Computed values

Compound  System  Theory  Remark  Result
OH-terminated amorphous SiO₂ (4.1 OH nm⁻²)  reaction O-H* + TiBr4 → O-TiBr3* + HBr at a full inhibitor layer of (dimethylamino)trimethylsilane (bound by SiMe3(NMe2) + H* → SiC3H9* + C2H7N; 2.8 per nm²), lateral cell area 1.45 nm², under 10 Pa of gas  transition-state theory on rev-vdW-DF2//r²SCAN+rVV10  not checked against measurements; one patch of a glass that a learned potential made; the slab has a lower form; with estimated vibrations  log10 of the forward rate constant from the adsorbed state (s⁻¹) at 400 °C -4.0
native oxide of molybdenum, modeled as amorphous MoO₃ with 4.1 OH per nm²  reaction C4H12NSi* + H2O → C4H13NOSi + H* at a full inhibitor layer of bis(dimethylamino)dimethylsilane (bound by SiMe2(NMe2)2 + H* → SiC4H12N* + C2H7N; 2.0 per nm²), A = 1.46 nm² per cell  r²SCAN+rVV10  this method missed its lab check on layers' densities and losses; from a constrained structure, not a true saddle; one patch of a glass that a learned potential made  barrier height measured from the adsorbed state 0.73 eV; apparent barrier (transition state vs. separated reactants) -0.17 eV
bare Cu(111) surface  reaction [C6H13S]* + Ru(tmm)(CO)3 → [C6H13S]Ru(tmm)(CO)2* + CO (Ru(tmm)(CO)3 = tricarbonyl(trimethylenemethane)ruthenium) at a full inhibitor layer of hexanethiol (bound by HexSH → C6H13S* + ½ H2; 6.1 per nm²), lateral cell area 1.48 nm², under 10 Pa of gas  transition-state theory on r²SCAN+rVV10  not checked against measurements; a structure isn't fully relaxed; from a constrained structure, not a true saddle; its electronic state is in doubt; the final products' energy is unknown; with estimated vibrations  log10 of the site-normalized net reaction rate in s⁻¹ at 150 °C, with competing channels neglected -108.7; log10 of the site-normalized net reaction rate in s⁻¹ at 250 °C, with competing channels neglected -88.2; log10 of the site-normalized net reaction rate in s⁻¹ at 350 °C, with competing channels neglected -74.2
ruthenium (0001) with 100% of its fcc hollows filled by adsorbed H  reaction MoF6 → MoF5* + F*, A = 1.01 nm² per cell  r²SCAN+rVV10  not checked against measurements  ΔE, separated reactants → adsorbed products 0.77 eV
bare W(110)  reaction Hf(NMe2)4 → C8H23HfN4* + H* (by C-H scission; Hf(NMe2)4 = tetrakis(dimethylamido)hafnium) at a full inhibitor layer of (tert-butyl)(dimethylamino)dimethylsilane (bound by SiMe2(tBu)(NMe2) → SiC8H20N* + ½ H2; 2.0 per nm²), less one molecule per cell,, 1.48 nm² cell  r²SCAN+rVV10  an unconfirmed saddle  net Bader charge of the reacting W atom at the TS 0.16 e; net Bader charge of the reacting C atom at the TS 0.05 e; net Bader charge of the reacting H atom at the TS -0.10 e
bare Mo(110) surface  reaction C5H14NSi* → CH2* + C4H12NSi* at a full inhibitor layer of (dimethylamino)trimethylsilane (bound by SiMe3(NMe2) → SiC5H14N* + ½ H2; 2.0 per nm²), A = 1.54 nm² per cell  RPBE//r²SCAN+rVV10  r2SCAN+rVV10 missed its lab check on layers' densities and losses; the products may lie far above their lowest places  reaction energy to the adsorbed products -0.03 eV
Si₀.₅Ge₀.₅(100) with Si-OH and Ge-H on every dimer, zigzagging between the two sides of the row  reaction O-H* + MoF6 → O-MoF5* + HF, lateral cell area 1.22 nm², under 10 Pa of gas  transition-state theory on optB88-vdW//r²SCAN+rVV10  r2SCAN+rVV10 missed its lab check on sticking probabilities; an electron probably moves on adsorption; one random arrangement of the alloy  log10 of the site-normalized net reaction rate in s⁻¹ at 150 °C, with competing channels neglected 4.1; log10 of the site-normalized net reaction rate in s⁻¹ at 250 °C, with competing channels neglected 4.0; log10 of the site-normalized net reaction rate in s⁻¹ at 350 °C, with competing channels neglected 3.5; log10 of the site-normalized net reaction rate in s⁻¹ at 450 °C, with competing channels neglected 3.0
hydroxylated w-ZnO(0001) with 5.6 bridging OH nm⁻²  reaction Ru(dmbd)(CO)3 → RuC9H10O3* (in which the surface's O-H bond parts; Ru(dmbd)(CO)3 = tricarbonyl(2,3-dimethylbutadiene)ruthenium), lateral cell area 1.08 nm², under 10 Pa of gas  transition-state theory on HSE06-D3(BJ)//r²SCAN+rVV10  r2SCAN+rVV10 missed its lab check on sticking probabilities; a lower, reacted state exists; the polar slab has an unscreened field; the product can fall back, so it assumes a further step that takes 1 s  log10 of the site-normalized net reaction rate in s⁻¹ at 150 °C, with competing channels neglected -0.8; log10 of the site-normalized net reaction rate in s⁻¹ at 250 °C, with competing channels neglected -3.8; log10 of the site-normalized net reaction rate in s⁻¹ at 350 °C, with competing channels neglected -5.9; log10 of the site-normalized net reaction rate in s⁻¹ at 450 °C, with competing channels neglected -7.4
pristine TiN(100)  reaction [CH3O3S]* + MoCl5 → Cl* + [CH3O3S]MoCl4* at a full inhibitor layer of methanesulfonic acid (bound by MeSO3H → CH3SO3* + ½ H2; 5.6 per nm²), A = 1.78 nm² per cell  optB88-vdW//r²SCAN+rVV10  not checked against measurements; from a constrained structure, not a true saddle  apparent barrier (transition state vs. separated reactants) 3.61 eV
hydroxylated monoclinic ZrO2(-111), with 4.5 bridging OH per nm², carrying the product of Ru(acac)2(CO)2 → Ru(acac)(CO)2* + acac*  H2 adsorbed, lateral cell area 1.33 nm², under 10 Pa of gas  transition-state theory on rev-vdW-DF2//r²SCAN+rVV10  not checked against measurements; the precursor's own reaction is doubtful  lg θ_eq for molecular adsorption at 250 °C, with no reactions considered -7.5
(0001) facet of hexagonal La₂O₃ bearing 10.0 hydroxyl (OH) groups per square nanometer  reaction [C6H6N]* + HfCl4 → Cl* + [C6H6N]HfCl3 at a full inhibitor layer of aniline (bound by aniline + OH* → C6H6N* + H2O; 3.3 per nm²), lateral cell area 1.20 nm², under 10 Pa of gas  transition-state theory on r²SCAN+rVV10  not checked against measurements; in the adsorbed product the ligand only bridges to the surface; other bonds change too; the slab has a lower form; the surface has many forms, and lower ones may exist; with estimated vibrations  E_a,des of the gaseous product at 250 °C (Arrhenius) 1.33 eV; log10 A (s⁻¹) for desorption of the gaseous product at 250 °C 20.7; lg(k_des/s⁻¹) for gaseous product desorption, T = 250 °C 7.9
bare Rh(111)  reaction C5H14NSi* → CH2* + C4H12NSi* at a full inhibitor layer of (dimethylamino)trimethylsilane (bound by SiMe3(NMe2) → SiC5H14N* + ½ H2; 2.0 per nm²), 0.99 nm² cell  transition-state theory on rev-vdW-DF2//r²SCAN+rVV10  r2SCAN+rVV10 missed its lab check on layers' densities and losses; its electronic state is in doubt; r2SCAN+rVV10's magnetism here may be an artefact; the products may lie far above their lowest places; with estimated vibrations  base-10 logarithm of the reverse rate coefficient in s⁻¹ at 250 °C 7.2
amorphous HfO2 with 6.7 OH per nm²  reaction C3H4F3S* + H* → CF3C2H4SH at a full inhibitor layer of CF3C2H4SH (bound by CF3C2H4SH + OH* → C3H4SF3* + H2O; 3.3 per nm²), 1.19 nm² cell  transition-state theory on r²SCAN+rVV10  this method missed its lab check on layers' densities and losses; no saddle was found; one patch of a glass that a learned potential made; the loss may only thin the layer  log10 of the site-normalized net reaction rate in s⁻¹ at 150 °C, with competing channels neglected -8.2; log10 of the site-normalized net reaction rate in s⁻¹ at 250 °C, with competing channels neglected -3.0; log10 of the site-normalized net reaction rate in s⁻¹ at 350 °C, with competing channels neglected 0.4; log10 of the site-normalized net reaction rate in s⁻¹ at 450 °C, with competing channels neglected 2.9
amorphous Si3N4 with 4.3 F and 4.3 NH per nm²  reaction Ru(PhEt)(Et-chd) → Ru(PhEt)* + Et-chd (Ru(PhEt)(Et-chd) = (1-ethyl-1,4-cyclohexadiene)(ethylbenzene)ruthenium), 1.16 nm² cell, gas at 10 Pa  transition-state theory on r²SCAN+rVV10  this method missed its lab check on sticking probabilities; a higher saddle may lie on the way; a lower path may exist; an approximate top, which may be no true saddle; crowded by its periodic images; its edge-sharing tetrahedra may be unusually reactive; one patch of a glass that a learned potential made; the slab has a lower form  Arrhenius activation energy for reaction from the adsorbed state (250 °C) 2.07 eV; lg(A/s⁻¹) for the forward reaction of the adsorbed reactant, T = 250 °C 13.8; log10 of the forward rate constant from the adsorbed state (s⁻¹) at 250 °C -6.1
amorphous WO3 with 4.1 OH per nm² (a model of tungsten's native oxide), carrying the product of Mo(PhEt)2 → Mo(PhEt)* + PhEt  H2 adsorbed, A = 1.46 nm² per cell  optB88-vdW//r²SCAN+rVV10  not checked against measurements; one patch of a glass that a learned potential made; the precursor's own reaction is doubtful  molecular ΔE_ads (negative for binding) -0.15 eV
OH-terminated disordered RuO₂ layer on Ru(0001) at 3.8 OH/nm², modelling native ruthenium oxide  reaction O-H* + Ru(chd)(CO)3 → O-Ru(CO)3(chd·H)* (Ru(chd)(CO)3 = tricarbonyl(1,3-cyclohexadiene)ruthenium), A = 1.57 nm² per cell  r²SCAN+rVV10  one patch of a glass that a learned potential made; other bonds change too  d_TS(H–C) of the bond formed in the reaction 1.30 Å; d_TS(Ru–O) of the bond formed in the reaction 2.01 Å; O–H separation at the saddle point for the bond that breaks 1.30 Å; TS imaginary frequency (lower bound) 1350 cm^-1
Si(100)-2×1:Cl, with a single Cl on every dimer atom  reaction SnCl4 → SnCl3* + Cl* (opening one of the surface's Si-Si bonds), A = 1.18 nm² per cell  HSE06-D3(BJ)//r²SCAN+rVV10  not checked against measurements  ΔE, separated reactants → adsorbed products 0.99 eV
amorphous Ta₂O₅ surface with an OH density of 4.7 nm⁻² and chemisorbed O-Ru(EtCp)* formed when Ru(EtCp)(NC4H4) reacts at O-H* and releases pyrrole  reaction Ru(EtCp)* + H2 → RuH* + EtCpH, A = 1.27 nm² per cell  optB88-vdW//r²SCAN+rVV10  not checked against measurements; a lower path may exist; one patch of a glass that a learned potential made; the slab has a lower form  barrier height measured from the adsorbed state 1.17 eV; apparent barrier (transition state vs. separated reactants) 0.87 eV
bare Ir(111) surface  reaction MoCl5 → MoCl4* + Cl* at a full inhibitor layer of (dimethylamino)trimethylsilane (bound by SiMe3(NMe2) → SiC5H14N* + ½ H2; 1.9 per nm²), A = 1.59 nm² per cell  r²SCAN+rVV10  the inhibitors move aside, over an unknown barrier  length of the reacting Mo–Cl bond in the transition-state structure 3.68 Å; length of the reacting Mo–Ir bond in the transition-state structure 2.85 Å; length of the reacting Cl–Ir bond in the transition-state structure 2.37 Å
OH-terminated amorphous Al₂O₃ (7.2 OH nm⁻²)  reaction O-[C3H9Si]* + WOCl4 → O-WCl4(O[C3H9Si])* at a full inhibitor layer of (dimethylamino)trimethylsilane (bound by SiMe3(NMe2) + H* → SiC3H9* + C2H7N; 2.7 per nm²), lateral cell area 1.11 nm², under 10 Pa of gas  transition-state theory on r²SCAN+rVV10  not checked against measurements; one patch of a glass that a learned potential made; the product can fall back, so it assumes a further step that takes 1 s; the slab has a lower form; with estimated vibrations  log10 of the site-normalized net reaction rate in s⁻¹ at 250 °C, with competing channels neglected -9.9; log10 of the site-normalized net reaction rate in s⁻¹ at 400 °C, with competing channels neglected -8.3; log10 of the site-normalized net reaction rate in s⁻¹ at 550 °C, with competing channels neglected -9.1
hydroxylated rutile SnO2(110), with 4.7 terminal OH and 4.7 bridging OH per nm²  reaction O-H* + Ru(tmm)(CO)3 → O-Ru(CO)3(tmm·H)* (Ru(tmm)(CO)3 = tricarbonyl(trimethylenemethane)ruthenium) at a full inhibitor layer of (dimethylamino)trimethylsilane (bound by SiMe3(NMe2) + H* → SiC3H9* + C2H7N; 2.3 per nm²), less one molecule per cell,, 1.29 nm² cell  r²SCAN+rVV10  sensitive to the slab's thickness  length of the reacting H–C bond in the transition-state structure 1.31 Å; length of the reacting Ru–O bond in the transition-state structure 3.26 Å; length of the reacting O–H bond in the transition-state structure 1.48 Å; length of the reacting Ru–C bond in the transition-state structure 2.37 Å
bare Co(0001) surface  Mo(CO)6 adsorbed, A = 0.84 nm² per cell  RPBE//r²SCAN+rVV10  not checked against measurements; a lower, reacted state exists  molecular ΔE_ads (negative for binding) 0.14 eV
amorphous TiO2 with 4.1 OH per nm², carrying the product of O-H* + MoCp2H2 → O-MoH(C5H5)2* + H2  reaction MoH(C5H5)2* + H2 → MoH2(C5H5)2* + H* (with that H on an atom that held the fragment, and then MoC10H12 leaves to the gas), 1.46 nm² cell, gas at 10 Pa  transition-state theory on rev-vdW-DF2//r²SCAN+rVV10  not checked against measurements; an approximate top, which may be no true saddle; an upper limit; one patch of a glass that a learned potential made; with estimated vibrations  log10 of the site-normalized net reaction rate in s⁻¹ at 150 °C, with competing channels neglected -4.6; log10 of the site-normalized net reaction rate in s⁻¹ at 250 °C, with competing channels neglected -3.0; log10 of the site-normalized net reaction rate in s⁻¹ at 350 °C, with competing channels neglected -1.8; log10 of the site-normalized net reaction rate in s⁻¹ at 450 °C, with competing channels neglected -1.0